monoclinic CoPt3O4 (space group C2/c, #15)
functional: r²SCAN+U
largest atomic magnetic moment: 2.54 μB
μ_0M_s: 0.00 T
modulus of the electron spin polarization P(EF): 0.0 %
energetic preference for ferromagnetism over the lowest-lying alternative ordering: -20 meV per magnetic atom